Computed values

PBE0-D3(BJ)//ωB97X-D3(BJ) run on protolytic elimination of C2H6 from Zn(C2H5)2 + HI to form Zn(C2H5)I in the gas phase (remark: the same calculation in ωB97M-V missed its lab check on activation energies) finished: activation enthalpy at 298 K (from separated reactants, singlet path) = 1.0 kJ/mol
PBE0-D3(BJ)//ωB97X-D3(BJ) run on gas-phase abstraction TiCpCl3 + CH3 → TiCpCl2 + CH3Cl (remark: the same calculation in ωB97M-V missed its lab check on activation energies) finished: activation enthalpy at 298 K (from separated reactants, doublet path) = 27.4 kJ/mol
r2SCAN-D4//ωB97X-D3(BJ) run on gas-phase ligand-exchange reaction MoO2Br2 + SiCl4 → MoO2BrCl + SiBrCl3 (remark: not checked against measurements) finished: activation enthalpy at 298 K (from separated reactants, singlet path) = 129.2 kJ/mol
CCSD(T)//PBE0-D3(BJ) run on gas-phase reaction MoOBr4 + H2 → Mo(O)HBr3 + HBr (remark: not checked against measurements) finished: activation enthalpy at 298 K (one step, from separated reactants) = 111.3 kJ/mol